crystal; space group; method; maximum local moment m_max [μB]; magnetization [T]; magnitude of the spin polarization at the Fermi level [%]; energy of the lowest non-ferromagnetic order relative to the ferromagnetic state [meV per magnetic atom]
As3Co2La; Pbcm, orthorhombic; r²SCAN+rVV10; 1.15; 0.00; 0.00; -59